Formula  Symmetry  Case  Method  Remark  Isotropic ⁹¹Zr hyperfine coupling a [MHz]
monoclinic ZrO2  P21/c  Si on Zr's site next to a vacancy of O, charge +1, spin 1/2, on the O site with 3 Zr at a mean 2.09 Å, about C1 symmetry, nucleus: Zr with 6 O at 2.04 to 2.35 Å, 3.82 Å from the atom with the most spin  HSE06  hardly checked against measurements for such a metal; this charge is never the stable one; much of the isotropic part may be the PAW potential's error; the isotropic part is numerically unsure by about 3 MHz; the orbital term is left out, and may be large; the isotropic part lacks core polarization  -124